Simulation summary

P42/nmc tetragonal HfO$_2$, Y on 6.25% of cation sites, compensating O vacancies on 1.56% of O sites, epitaxially strained to the (001) plane of the polar phase at -3% biaxial strain, in its own lowest-energy orientation, single Hf$_{30}$Y$_2$O$_{63}$ SQS | HSE06 on r²SCAN+rVV10 geometries (remark: not checked against measurements) | highest occupied electronic level measured from that of the polar Pca2_1 film, with energies lined up at the anions -0.06 eV | conduction band minimum relative to that of the polar Pca21 film (aligned at the anions) 0.77 eV